crystal  space group  case  functional  remark  result
hexagonal HfPRu  -  r2SCAN-optimized geometry  LAK  -  ballistic conductance per area (across the (0001) plane) 0.706 ×10¹⁵ S/m²; ballistic conductance per area (across the (10-10) plane) 0.280 ×10¹⁵ S/m²; ballistic conductance per area (across the (11-20) plane) 0.280 ×10¹⁵ S/m²; ballistic conductance per area (across the (10-11) plane) 0.619 ×10¹⁵ S/m²
BaLi2Si  Pmmn  r²SCAN geometry, a < c < b setting  HSE06  its Fermi surface is small, so slight doping could change this greatly  ballistic conductance per area (across the (001) plane) 0.0155 ×10¹⁵ S/m²; ballistic conductance per area (across the (100) plane) 0.0254 ×10¹⁵ S/m²; ballistic conductance per area (across the (010) plane) 0.0140 ×10¹⁵ S/m²; ballistic conductance per area (across the (110) plane) 0.0228 ×10¹⁵ S/m²; ballistic conductance per area (across the (101) plane) 0.0236 ×10¹⁵ S/m²; ballistic conductance per area (across the (011) plane) 0.0175 ×10¹⁵ S/m²
Al3Zr2  Fdd2  DFT-r2SCAN optimised structure, c0 < a0 < b0  PBEsol  -  ballistic conductance per area (across the (111) plane) 0.428 ×10¹⁵ S/m²
epsilon-Cu3Sn  Pmmn  r²SCAN geometry, a < c < b setting  r2SCAN  -  ballistic conductance per area (across the (001) plane) 0.734 ×10¹⁵ S/m²; ballistic conductance per area (across the (100) plane) 0.744 ×10¹⁵ S/m²; ballistic conductance per area (across the (010) plane) 0.800 ×10¹⁵ S/m²; ballistic conductance per area (across the (110) plane) 0.795 ×10¹⁵ S/m²; ballistic conductance per area (across the (101) plane) 0.783 ×10¹⁵ S/m²; ballistic conductance per area (across the (011) plane) 0.757 ×10¹⁵ S/m²
InPd  Pm-3m  -  r2SCAN  not checked against measurements  ballistic conductance per area (across the (001) plane) 0.833 ×10¹⁵ S/m²; ballistic conductance per area (across the (110) plane) 0.817 ×10¹⁵ S/m²; ballistic conductance per area (across the (111) plane) 0.847 ×10¹⁵ S/m²; ballistic conductance per area (mean over all planes) 0.829 ×10¹⁵ S/m²
Bi2Hf  Pnnm  DFT-r2SCAN optimised structure, c0 < a0 < b0  PBEsol  without dispersion, so weakly bound layers or chains may lie too far apart  ballistic conductance per area (across the (111) plane) 0.122 ×10¹⁵ S/m²
CaCu5-type LaCu5  P6/mmm  -  LAK  not checked against measurements  ballistic conductance per area (across the (0001) plane) 0.903 ×10¹⁵ S/m²; ballistic conductance per area (across the (10-10) plane) 0.580 ×10¹⁵ S/m²; ballistic conductance per area (across the (11-20) plane) 0.591 ×10¹⁵ S/m²; ballistic conductance per area (across the (10-11) plane) 0.830 ×10¹⁵ S/m²; ballistic conductance per area (mean over all planes) 0.733 ×10¹⁵ S/m²
Cu2InLu2  P4/mbm  r2SCAN-optimized geometry  PBEsol  -  ballistic conductance per area (across the (001) plane) 0.718 ×10¹⁵ S/m²; ballistic conductance per area (across the (100) plane) 0.488 ×10¹⁵ S/m²; ballistic conductance per area (across the (110) plane) 0.467 ×10¹⁵ S/m²; ballistic conductance per area (across the (101) plane) 0.726 ×10¹⁵ S/m²; ballistic conductance per area (across the (111) plane) 0.714 ×10¹⁵ S/m²
Ca3Tl5  Cmcm  r2SCAN structure, axes b < a < c  PBEsol  -  ballistic conductance per area (across the (111) plane) 0.296 ×10¹⁵ S/m²
Mo  Im-3m  r2SCAN structure  HSE06  -  ballistic conductance per area (across the (001) plane) 1.15 ×10¹⁵ S/m²; ballistic conductance per area (across the (110) plane) 1.06 ×10¹⁵ S/m²; ballistic conductance per area (across the (111) plane) 1.11 ×10¹⁵ S/m²
PtSc2  Pnma  relaxed using the r2SCAN functional, b the shortest axis and c the longest  r²SCAN + SOC  -  ballistic conductance per area (across the (001) plane) 0.266 ×10¹⁵ S/m²; ballistic conductance per area (across the (100) plane) 0.221 ×10¹⁵ S/m²; ballistic conductance per area (across the (010) plane) 0.324 ×10¹⁵ S/m²; ballistic conductance per area (across the (110) plane) 0.301 ×10¹⁵ S/m²; ballistic conductance per area (across the (101) plane) 0.247 ×10¹⁵ S/m²; ballistic conductance per area (across the (011) plane) 0.312 ×10¹⁵ S/m²
B20 AlPd  -  -  TASK  not checked against measurements  ballistic conductance per area (across the (001) plane) 0.407 ×10¹⁵ S/m²; ballistic conductance per area (across the (110) plane) 0.397 ×10¹⁵ S/m²; ballistic conductance per area (across the (111) plane) 0.411 ×10¹⁵ S/m²; ballistic conductance per area (mean over all planes) 0.406 ×10¹⁵ S/m²
BaCu2P4  Fddd  r2SCAN structure, axes a < b < c  HSE06  its Fermi surface is small, so slight doping could change this greatly  ballistic conductance per area (across the (111) plane) 0.0245 ×10¹⁵ S/m²
Cd2Ga2Sr  I4/mmm  r2SCAN-optimized geometry  HSE06  -  ballistic conductance per area (across the (001) plane) 0.594 ×10¹⁵ S/m²; ballistic conductance per area (across the (100) plane) 0.453 ×10¹⁵ S/m²; ballistic conductance per area (across the (110) plane) 0.458 ×10¹⁵ S/m²; ballistic conductance per area (across the (101) plane) 0.484 ×10¹⁵ S/m²; ballistic conductance per area (across the (111) plane) 0.470 ×10¹⁵ S/m²
CsCl-type LiTl  -  r2SCAN-optimized geometry  HSE06  -  ballistic conductance per area (across the (001) plane) 0.773 ×10¹⁵ S/m²; ballistic conductance per area (across the (110) plane) 0.864 ×10¹⁵ S/m²; ballistic conductance per area (across the (111) plane) 0.923 ×10¹⁵ S/m²
Be12Ta  I4/mmm  r2SCAN-optimized geometry  r2SCAN  -  ballistic conductance per area (across the (001) plane) 0.600 ×10¹⁵ S/m²; ballistic conductance per area (across the (100) plane) 0.403 ×10¹⁵ S/m²; ballistic conductance per area (across the (110) plane) 0.423 ×10¹⁵ S/m²; ballistic conductance per area (across the (101) plane) 0.557 ×10¹⁵ S/m²; ballistic conductance per area (across the (111) plane) 0.530 ×10¹⁵ S/m²
β-Cu3Ti  -  r²SCAN geometry, a < c < b setting  HSE06  -  ballistic conductance per area (across the (001) plane) 0.520 ×10¹⁵ S/m²; ballistic conductance per area (across the (100) plane) 0.542 ×10¹⁵ S/m²; ballistic conductance per area (across the (010) plane) 0.869 ×10¹⁵ S/m²; ballistic conductance per area (across the (110) plane) 0.657 ×10¹⁵ S/m²; ballistic conductance per area (across the (101) plane) 0.548 ×10¹⁵ S/m²; ballistic conductance per area (across the (011) plane) 0.684 ×10¹⁵ S/m²
CaLiSi2  Pnma  relaxed using the r2SCAN functional, b the shortest axis and c the longest  PBEsol  -  ballistic conductance per area (across the (111) plane) 0.351 ×10¹⁵ S/m²
LaMg2Pd  Cmcm  r²SCAN geometry, a < c < b setting  LAK  -  ballistic conductance per area (across the (111) plane) 0.399 ×10¹⁵ S/m²
niobium monosulfide  P-6m2  -  LAK  not checked against measurements  ballistic conductance per area (across the (0001) plane) 1.07 ×10¹⁵ S/m²; ballistic conductance per area (across the (10-10) plane) 0.821 ×10¹⁵ S/m²; ballistic conductance per area (across the (11-20) plane) 0.825 ×10¹⁵ S/m²; ballistic conductance per area (across the (10-11) plane) 0.944 ×10¹⁵ S/m²; ballistic conductance per area (mean over all planes) 0.915 ×10¹⁵ S/m²
β1-Cu3Al  Fm-3m  r2SCAN structure  HSE06  the lattice has imaginary phonons at 295 K in one or more functionals  ballistic conductance per area (across the (001) plane) 1.04 ×10¹⁵ S/m²; ballistic conductance per area (across the (110) plane) 1.03 ×10¹⁵ S/m²; ballistic conductance per area (across the (111) plane) 1.10 ×10¹⁵ S/m²
L12 AlZr3  -  r2SCAN-optimized geometry  r2SCAN  -  ballistic conductance per area (across the (001) plane) 0.515 ×10¹⁵ S/m²; ballistic conductance per area (across the (110) plane) 0.514 ×10¹⁵ S/m²; ballistic conductance per area (across the (111) plane) 0.496 ×10¹⁵ S/m²
Al7Ca3Cu2  R-3m  r2SCAN-optimized geometry  r2SCAN  -  ballistic conductance per area (across the (0001) plane) 0.346 ×10¹⁵ S/m²; ballistic conductance per area (across the (10-10) plane) 0.511 ×10¹⁵ S/m²; ballistic conductance per area (across the (11-20) plane) 0.522 ×10¹⁵ S/m²; ballistic conductance per area (across the (10-11) plane) 0.506 ×10¹⁵ S/m²
rock-salt hafnium nitride  Fm-3m  -  HSE06  not checked against measurements  ballistic conductance per area (across the (001) plane) 1.07 ×10¹⁵ S/m²; ballistic conductance per area (across the (110) plane) 1.15 ×10¹⁵ S/m²; ballistic conductance per area (across the (111) plane) 1.18 ×10¹⁵ S/m²; ballistic conductance per area (mean over all planes) 1.13 ×10¹⁵ S/m²